Computed values

HSE06@PBE predicts that vacancy-ordered double perovskite dipotassium hexabromoplatinate (+3% (001) biaxial strain) has a theoretical lowest direct band-gap energy E_dir of 1.833 eV.

HSE gives trigonal CdHgTe2 (P3m1) (external pressure of 1 GPa) a theoretical lowest direct band-gap energy E_dir of 0.524 eV.

DFT-LDA predicts that tetragonal Sr3ZrTi2O9 (P4/mmm) has a theoretical lowest direct band-gap energy E_dir of 1.928 eV.

MS2 gives tetragonal Na2PdI6 (I4/mmm) a theoretical lowest direct band-gap energy E_dir of 0.625 eV.